electron-attachment-induced fragmentation of vapor-phase TeH(NCO) into Te(NCO)⁻ and neutral H / B2GP-PLYP-D3(BJ)//ωB97X-D3(BJ) (remark: not checked against measurements) / reaction threshold energy from thermochemistry at 0 K 0.05 eV
gas-phase EI fragmentation pathway MoHF₅ + e⁻ → MoF₅ + H⁺ + 2e⁻ / CCSD(T)//ωB97X-D3(BJ) (remark: not checked against measurements; some of this molecule's thresholds have a large triples correction) / reaction threshold energy from thermochemistry at 0 K 14.77 eV
neutral loss of CO on electron ionization of gaseous MoCl(CO) (products: MoCl⁺ + CO + 2 e⁻) / B2GP-PLYP-D3(BJ)//ωB97X-D3(BJ) (remark: not checked against measurements) / reaction threshold energy from thermochemistry at 0 K 9.51 eV
gas-phase dissociative ionization e⁻ + GeH2Et2 → GeHEt2⁺ + H + 2 e⁻ / r²SCAN-D4//ωB97X-D3(BJ) (remark: not checked against measurements) / reaction threshold energy from thermochemistry at 0 K 10.12 eV
dissociative attachment process e + ReOCl₃ → O⁻ + ReCl₃ in the gas phase / B2GP-PLYP-D3(BJ)//ωB97X-D3(BJ) (remark: not checked against measurements) / reaction threshold energy from thermochemistry at 0 K 5.22 eV
dissociative attachment process e + RhH₃ → H⁻ + RhH₂ in the gas phase / B2GP-PLYP-D3(BJ)//ωB97X-D3(BJ) (remark: not checked against measurements) / reaction threshold energy from thermochemistry at 0 K 2.36 eV
dissociative attachment process e + TiOF → O⁻ + TiF in the gas phase / r²SCAN-D4//ωB97X-D3(BJ) (remark: not checked against measurements; an electronic state is unsure) / reaction threshold energy from thermochemistry at 0 K 5.44 eV
gas-phase dissociative electron attachment e⁻ + HNsBu2 → NsBu2⁻ + H, parent molecule: di-sec-butylamine / ωB97M-V//ωB97X-D3(BJ) (remark: not checked against measurements) / reaction threshold energy from thermochemistry at 0 K 3.09 eV
electron-attachment-induced dissociation of gaseous CHF₂OCH₃ into H and isomerized CH₃OCF₂⁻, parent molecule: difluoromethyl methyl ether / ωB97M-V//ωB97X-D3(BJ) (remark: not checked against measurements) / reaction threshold energy from thermochemistry at 0 K 0.48 eV
dissociative electron ionisation of an isolated GeCl₂I molecule into GeClI⁺, atomic chlorine and 2 outgoing electrons / PBE0-D3(BJ)//ωB97X-D3(BJ) (remark: not checked against measurements) / reaction threshold energy from thermochemistry at 0 K 11.52 eV
the gas-phase dissociative electron attachment e⁻ + ZrCl(OEt) → Zr(OEt) + Cl⁻ / r²SCAN-D4//ωB97X-D3(BJ) (remark: not checked against measurements; a ground state's spin is unsure) / reaction threshold energy from thermochemistry at 0 K 1.81 eV
the gas-phase dissociative ionization e⁻ + PBr3 → PBr2⁺ + Br + 2 e⁻ / ωB97M-V//ωB97X-D3(BJ) (remark: not checked against measurements) / reaction threshold energy from thermochemistry at 0 K 10.90 eV
the gas-phase dissociative electron attachment e⁻ + InMe(OH)2 → In(OH)2 + CH3⁻ / B2GP-PLYP-D3(BJ)//ωB97X-D3(BJ) (remark: not checked against measurements) / reaction threshold energy from thermochemistry at 0 K 2.64 eV
electron-impact ion-pair formation from gas-phase NiI₂ giving NiI⁺ and I⁻ / r²SCAN-D4//ωB97X-D3(BJ) (remark: not checked against measurements; a ground state's spin is unsure) / reaction threshold energy from thermochemistry at 0 K 8.12 eV
gas-phase ion-pair formation e⁻ + Sn(tBu) → Sn⁻ + tBu⁺ + e⁻ / B2GP-PLYP-D3(BJ)//ωB97X-D3(BJ) (remark: not checked against measurements) / reaction threshold energy from thermochemistry at 0 K 7.42 eV
electron-impact ion-pair formation from gas-phase InF₂(OH) giving InF(OH)⁺ and F⁻ / r²SCAN-D4//ωB97X-D3(BJ) (remark: not checked against measurements) / reaction threshold energy from thermochemistry at 0 K 9.50 eV
gas-phase dissociative ionization e⁻ + Hf(vinyl)(OMe)3 → Hf(vinyl)(OMe)2 + OCH3⁺ (rearranged) + 2 e⁻ / PBE0-D3(BJ)//ωB97X-D3(BJ) (remark: not checked against measurements) / reaction threshold energy from thermochemistry at 0 K 12.42 eV
gas-phase dissociative electron attachment e⁻ + Sn(nBu)Cl3 → Sn(nBu)Cl2⁻ + Cl / r²SCAN-D4//ωB97X-D3(BJ) (remark: not checked against measurements) / reaction threshold energy from thermochemistry at 0 K 0.73 eV
gas-phase dissociative electron attachment e⁻ + C6H6 → Ph⁻ + H, parent molecule: benzene / r²SCAN-D4//ωB97X-D3(BJ) (remark: not checked against measurements) / reaction threshold energy from thermochemistry at 0 K 3.71 eV
OH⁻ + GeO(OH) fragmentation channel in DEA to gaseous GeO(OH)₂ / PBE0-D3(BJ)//ωB97X-D3(BJ) (remark: not checked against measurements) / reaction threshold energy from thermochemistry at 0 K 2.15 eV
OH⁻ + RhCl fragmentation channel in DEA to gaseous RhCl(OH) / PBE0-D3(BJ)//ωB97X-D3(BJ) (remark: not checked against measurements) / reaction threshold energy from thermochemistry at 0 K 1.40 eV
dissociative electron ionisation of an isolated CFCl₂Br molecule into CCl₂Br⁺, atomic fluorine and 2 outgoing electrons / r²SCAN-D4//ωB97X-D3(BJ) / reaction threshold energy from thermochemistry at 0 K 12.29 eV
dissociative attachment process e + GaH(NH₂)₂ → H⁻ + Ga(NH₂)₂ in the gas phase / B2GP-PLYP-D3(BJ)//ωB97X-D3(BJ) (remark: not checked against measurements) / reaction threshold energy from thermochemistry at 0 K 2.98 eV
gas-phase dissociative electron attachment e⁻ + Ir(acac)2 → Ir(acac)⁻ + acac, acac: acetylacetonato / PBE0-D3(BJ)//ωB97X-D3(BJ) (remark: not checked against measurements; a ground state's spin is unsure) / reaction threshold energy from thermochemistry at 0 K 4.36 eV
gas-phase dissociative ionization e⁻ + RuEt → Ru⁺ + C2H5 + 2 e⁻ / r²SCAN-D4//ωB97X-D3(BJ) (remark: not checked against measurements; a species has a lower, rearranged form; an atom's spin-orbit lowering may be too small) / reaction threshold energy from thermochemistry at 0 K 9.60 eV
gas-phase ion-pair formation e⁻ + Hf(OMe)4(NCMe) → Hf(OMe)4⁻ + MeCN⁺ + e⁻, NCMe: acetonitrile / PBE0-D3(BJ)//ωB97X-D3(BJ) (remark: not checked against measurements) / reaction threshold energy from thermochemistry at 0 K 12.77 eV
dipolar dissociation (DD) channel e⁻ + ScCl₂(NCO) → [NCO]⁻ + [ScCl₂]⁺ + e⁻ (gas phase) / PBE0-D3(BJ)//ωB97X-D3(BJ) (remark: not checked against measurements) / reaction threshold energy from thermochemistry at 0 K 8.86 eV
the gas-phase dissociative electron attachment e⁻ + AsF5 → AsF4 + F⁻ / CCSD(T)//ωB97X-D3(BJ) (remark: not checked against measurements) / reaction threshold energy from thermochemistry at 0 K 1.22 eV
the gas-phase ion-pair formation e⁻ + P(NH2)2 → P(NH2)⁺ + NH2⁻ + e⁻ / ωB97M-V//ωB97X-D3(BJ) (remark: not checked against measurements) / reaction threshold energy from thermochemistry at 0 K 10.08 eV
gas-phase dissociative electron attachment e⁻ + Sn(OtBu)2 → Sn(OtBu) + OtBu⁻ / B2GP-PLYP-D3(BJ)//ωB97X-D3(BJ) (remark: not checked against measurements) / reaction threshold energy from thermochemistry at 0 K 1.85 eV
the gas-phase dissociative ionization e⁻ + AlMe(NEtMe) → Al(NEtMe) + CH3⁺ + 2 e⁻ / CCSD(T)//ωB97X-D3(BJ) (remark: not checked against measurements) / reaction threshold energy from thermochemistry at 0 K 11.44 eV
gas-phase dissociative electron attachment e⁻ + SiH2(OMe) → SiH2 + OCH3⁻ / B2GP-PLYP-D3(BJ)//ωB97X-D3(BJ) (remark: not checked against measurements) / reaction threshold energy from thermochemistry at 0 K 2.30 eV